| Crystal | Symmetry | System | Functional | Remark | Result |
|---|---|---|---|---|---|
| near-interfacial V_O defect containing 2 added H atoms, a-SiO2 on a-InGaZnO4 | - | depth in a-SiO2 = 5.6 Å, relative to interface 1 | hybrid DFT (HSE06) | one site in one model; the passivant doesn't stay bonded at the defect | net spin magnetic moment in charge state +4 0.00 μB |
| free pair of neutral hydrogen and copper atoms | - | classical trajectories on the repulsive branch of the lowest potential curve found, at the stated c.m. energy | scalar-relativistic r2SCAN | not checked against measurements | diffusion cross-section Q⁽¹⁾ at E = 100 eV 0.713 Å²; diffusion cross-section Q⁽¹⁾ at E = 300 eV 0.340 Å²; diffusion cross-section Q⁽¹⁾ at E = 1000 eV 0.125 Å²; diffusion cross-section Q⁽¹⁾ at E = 3000 eV 0.0379 Å² |
| CH3NHCH2 adsorbed on the Cu(111) surface | - | - | r2SCAN+rVV10//rev-vdW-DF2 | the same calculation in rev-vdW-DF2 missed its lab check | ΔEf (vs. CH4(g), NH3(g), H2(g)) 2.10 eV |
| monoclinic ZrO2 | P21/c | vacant Zr site, charge -3, spin 1/2, about C1 symmetry, nucleus: Zr with 7 O at 1.96 to 2.32 Å, 4.68 Å from the atom with the most spin | r2SCAN on HSE06 geometries | this charge is never the stable one; the isotropic part is numerically unsure by about 3 MHz; the isotropic part lacks core polarization; in a test radical the isotropic part was over 25% off the all-electron value | isotropic component of the ⁹¹Zr hyperfine tensor -1.84 MHz |
| amorphous In-Ga-Zn oxide (In:Ga:Zn = 1:2:1) | - | O atom (bonded to 2 In and 1 Ga; 3.19 Å from the defect) at interstitial H (charge +1; as a hydroxyl; nearest metals Ga at 2.5 Å, In at 2.7 Å, Zn at 2.7 Å, In at 2.9 Å and Ga at 2.9 Å) | DFT (r2SCAN) | such values missed their lab check; a learned potential made the glass | nuclear quadrupole coupling constant C_Q of ¹⁷O -4.17 MHz; asymmetry parameter η of the electric field gradient tensor 0.75 |
| amorphous WO3 with 4.1 OH per nm² (a model of tungsten's native oxide) | - | reaction RuCpEt(CO)2 → Ru(C5H5)(CO)2* + Et* (RuCpEt(CO)2 = dicarbonyl(cyclopentadienyl)(ethyl)ruthenium), 1.46 nm² cell | ωB97M-V//r2SCAN+rVV10 | not checked against measurements; one patch of a glass that a learned potential made | adsorbed-product state energy with respect to the isolated reactants -0.21 eV |
| electron-impact cracking of Ir(SiH3)(CO)3 gas to Ir(SiH3)(CO)2⁺ + CO + 2e⁻ | - | - | CCSD(T)//ωB97X-D3(BJ) | not checked against measurements | thermodynamic threshold energy at 0 K 9.69 eV |
| interstitial H in amorphous In-Zn oxide (In:Zn = 2:1) | - | charge -1, with H bonded to In at 1.80 Å, In at 1.92 Å, and 2.56 Å from the nearest O | DFT (r2SCAN) | a learned potential made the glass; this method's wavenumbers just missed their lab check | ω_max of H (harmonic) 1675 cm-1; H Bader charge -0.43 e |
| gas-phase dissociation C2H3F⁺ → CHF=CH + H⁺ | - | parent molecule: fluoroethylene | ωB97M-V//ωB97X-D3(BJ) | not checked against measurements | ΔE_diss(0 K) 8.28 eV |
| transition state in the aqueous oxidation of the Si-Si bond of SiH(SiH3)2-SiH3 (a cluster model of silicon) by H2SO5 | - | 3 further explicit waters, etchant at 1 mol/L, its parts already together, one-step oxidation; at this point: 2 Si-O bonds form, Si-Si breaks, O-O breaks and 2 H transfers | ωB97M-V/SMD//B3LYP-D4 | probably too high, as this functional overestimates saddles with a long O-O bond | Si–Si(leaving group) Wiberg bond index 0.74; charge of the central Si in Knizia's intrinsic atomic orbital scheme 0.03 e; leaving-silicon IAO charge 0.57 e; Wiberg bond index of the forming Si–O bond 0.15 |
| β-Si3N4 | P63/m | Pd substitutional on Si, μ_tot(q = -2) = 2 μB, μ_tot(q = -3) = 1 μB | DFT (r2SCAN) | - | mass-weighted atomic displacement between the relaxed -2 and -3 charge states 6.28 amu^½ Å; max. atomic displacement, -2/-3 0.70 Å |
| BHI* → BH* + I* on Mo(321) | - | - | r2SCAN+rVV10//rev-vdW-DF2 | the same calculation in rev-vdW-DF2 missed its lab check | activation energy from the adsorbed reactant 0.02 eV |
| Mo cluster with 5 atoms on Al(111) | - | most favorable adsorption geometry found, cluster unreacted with the surface | r2SCAN+rVV10 | this method missed its lab check; rests on an intact structure that is metastable against reacting with the surface | energy gain per atom on clustering of isolated adatoms (positive if clustering is favorable) 1.44 eV; detachment energy of one atom to an isolated adatom 1.79 eV; energy per atom above the bulk-metal reference 1.96 eV; cohesive energy per atom of the adsorbed cluster, including its bonding to the surface, vs. free atoms (positive = bound) 4.03 eV; fragmentation energy, N → 3 + 2 atoms, both fragments adsorbed 1.74 eV |
| α-Al2O3 | - | vacancy–C defect pair (Va_{Al}–C_{Al}), charge +1, spin 3/2, about C1 symmetry, nucleus: O with 3 Al at 1.87 to 1.94 Å, 5.13 Å from the atom with the most spin, mean of 2 alike | PBEsol on HSE06 geometries | a state with opposed spins is lower; the ground state is unsure | Fermi contact hyperfine coupling a_iso of ¹⁷O -8.27 MHz; b(¹⁷O) in A∥ = a + 2b -28.8 MHz; oxygen-17 quadrupole coupling constant (QCC) -8.22 MHz; Voronoi atomic spin population ρ 0.563 electrons |
| (01-12) InF3 surface | - | reaction In* + 3 F* + HBr(g) → In vacancy + InF2Br(g) + HF(g) at a top In atom (originally bonded to 6 F), periodic surface cell, 1.17 nm² in area | HSE06-D3(BJ)//r2SCAN+rVV10 | r2SCAN+rVV10 missed its lab check on which materials etch | ΔE_rxn per atom removed (overall reaction) 3.89 eV |
| polar orthorhombic (Pca21) ZrO2 with Ce on 12.5% of the cation sites | - | (001) film at -2% biaxial strain, one quasi-random Zr28Ce4O64 cell, single domain, axis 1 the long one and 3 along the polarization as counted from fluorite | DFT (r2SCAN) | not checked against measurements | second-order elastic constant C44 83 GPa; second-order elastic constant C55 84 GPa; second-order elastic constant C66 124 GPa |